Computed values

Formula  System  Functional  Remark  Quadrupole coupling C_Q of ¹¹⁵In [MHz]  Field-gradient asymmetry η
a-InGaZnO₄ obtained at a quenching rate of 270 K ps⁻¹  In atom (bonded to 6 O; 3.98 Å from the defect) at an O vacancy holding two H (charge +2; as one H on metal and a hydroxyl; the missing O was bonded to 2 In and 2 Zn; nearest metals Zn at 1.7 Å, Zn at 1.9 Å, In at 2.9 Å, In at 3.4 Å and Ga at 3.5 Å)  DFT-r2SCAN  such values missed their lab check, which had only other elements; a learned potential made the glass; includes a lasting rearrangement of the glass  268  0.72